## beta-silicon nitride (P6₃/m), Siᵢ, charge +3, spin 1/2, about Cs symmetry, nucleus: N with 3 Si at 1.74 to 1.76 Å, 1.74 Å from the atom with the most spin
r2SCAN on HSE06 geometries results
remark: in a test radical the isotropic part was over 25% off the all-electron value
¹⁴N isotropic hyperfine coupling constant: 13.8 MHz
nitrogen-14 anisotropic hyperfine parameter (A∥ − a)/2: 8.23 MHz